compound & symmetry & system & theory & remark & result \\
\hline
Ba-Ir-In compound BaIrIn2 & Cmcm & (001) in-plane biaxial strain of +1% & DFT-PBEsol & - & density of states within about 0.2 eV of the Fermi level 0.503 states/eV per atom; energy relative to the unstrained cell 0.541 meV/atom; mean in-plane stress, positive in tension 0.462 GPa \\
strontium scandium ruthenium oxide Sr2ScRuO6 & Fm-3m & - & DFT-PBEsol & not the ground state & volume 12.6 Å³/atom \\
Rh-Ag-Cu-Al compound Rh3AgCu2Al2 & Pmmm & +0.8% axial strain in the [010] direction & DFT (r2SCAN) & - & lattice constant a 4.153 Å; lattice constant b 4.288 Å; lattice constant c 6.027 Å; density 9.246 g/cm³; mean distance to the nearest neighbour 2.548 Å; shortest distance from Rh to its first shell of neighbours 2.517 Å \\
cesium osmium fluoride CsOsF6 & R-3m & +1% axial strain in the [1-100] direction & DD-RSH-CAM & - & computed band gap 8.20 eV \\
MgSc2CSn & P4/mmm & - & DFT-PBEsol & - & volume 17.7 Å³/atom \\
thallium iron tin telluride Tl2FeSnTe4 & I-42m & - & hybrid DFT (HSE06) & - & largest spin moment on one atom 3.517 μB \\
CaGe4O9 & C2 & - & WC & doubtful & hole mass (harmonic mean over directions) 4.572 m_e \\
Ti3Rh & Cmcm & - & DFT-PBEsol & - & density of states within about 0.2 eV of the Fermi level 1.010 states/eV per atom; shear modulus (Hill average) 63.21 GPa; Young's modulus (Hill average) 167.2 GPa; Poisson's ratio (Hill average) 0.323; longitudinal speed of sound in a polycrystal 5.987 km/s; transverse speed of sound in a polycrystal 3.062 km/s \\
MgSc2GeN4 & I-42m & -1.5% axial strain in the [100] direction & GLLB-SC & - & computed smallest direct gap 5.236 eV \\
sodium gold selenide NaAuSe & Cmme & - & N12 & - & bulk modulus 24 GPa \\
C12H12N2S2 & P-1 & - & DFT (LDA) & doubtful: it includes the strain energy of another functional's geometry & formation energy -0.10 eV/atom \\
zinc copper oxide ZnCu2O3 & Cmmm & - & hybrid DFT (HSE06) & - & computed band gap 0.00 eV \\